{"compound": "cryolite-type K3YF6", "space_group": "P2_1/c, no. 14", "method": "DD-r2SCANH with spin-orbit coupling", "calculated bandgap energy [eV]": 12.65}
{"compound": "BiAl72O72N23", "space_group": "P3m1, no. 156", "method": "HSE06", "calculated bandgap energy [eV]": 2.80}